Calculated properties

When the reaction O-H* + GeMe4 → O-GeMe3* + CH4 (first ligand exchange) on (101) surface of α-cristobalite SiO2 with 4.9 Q³ silanols per nm² (slab area 1.63 nm² per cell) is calculated with r2SCAN+rVV10 (remark: this method missed its lab check on barriers), the intrinsic activation energy (adsorbed state to transition state) is 1.58 eV, the E(TS) − E(separated reactants) is 1.13 eV, the reverse barrier height measured from the adsorbed product state is 2.47 eV and the overall energy barrier including desorption (largest rise from any state to a subsequent one) is 1.58 eV.